Computed values

With r2SCAN, we obtain for substitutional nitrogen on the oxygen site (next to 1 Cd and 3 In) in ordered Cd₀.₅Zn₀.₅In₂O₄ (space group F4̄3m) (N doping level: 12.5%) a net spin moment of the cell of 1 μB and a largest spin moment on one atom of 0.254 μB.
With PBEsol, we obtain for NbVN₂(112̄0) surface (space group P3m1) (thickness t = 4.6 Å) a density of states within about 0.2 eV of the Fermi level of 0.503 states/eV per atom.
With LDA, we obtain for HfZrGe2O8 (space group I-4) a calculated band gap of 3.77 eV.
Calculations on a two-dimensional structure of BiSbTe₃ (space group R3m) (thickness of 3 layers) with r²SCAN+D4 (remark: doubtful) yield an ionization energy of 4.86 eV.
Calculations on substitutional cadmium on the indium site in InAu₂Bi (space group P6̄m2) (1-in-8 replacement) with r2SCAN yield a lattice constant a of 4.445 Å, a lattice constant c of 5.626 Å, a mean distance from the doped site to its 6 nearest neighbours of 2.919 Å and a change in volume per atom of -0.280 %.
With SCAN, we obtain for PtPdSi₂ (space group Pmn2₁) a density of states within about 0.4 eV of the Fermi level of 0.265 states/eV per atom.
Calculations on GaAl5As6 (space group Pmm2) with RPBE yield a volume of 24.2 Å³/atom.
With rVV10, we obtain for substitutional tellurium on the bromine site in CuBrI (space group P4̄m2) (1-in-8 replacement) a density of states within about 0.4 eV of the Fermi level of 0.902 states/eV per atom.
As measured, SiO2 (amorphous) has a mean surface energy of 0.26 J/m² (296 K, total surface energy (enthalpy), heat of solution). Calculations on alpha-cristobalite SiO₂(001) surface (space group P4₁2₁2) (thickness t = 6.9 Å) with SevenNet-l3i5 (machine-learned potential) yield a surface energy of 1.90 J/m2.
Calculations on GaAlNAs (space group Pmm2) with PBE yield a lattice constant a of 3.523 Å, a lattice constant b of 3.677 Å and a lattice constant c of 5.121 Å.
In the lab, CuO (C2/c) shows a work function of 5.34 eV (photoelectric threshold of semiconductor, surface possibly not fully clean). Calculations on CuO(101) surface (space group P4₂/mmc) (thickness t = 10.2 Å) with PBE yield a work function of 5.42 eV.
Calculations on the (11-20) surface of MgCdTe2 (space group R3m) (11.6 Å film) with PBE yield a surface energy of 0.26 J/m2.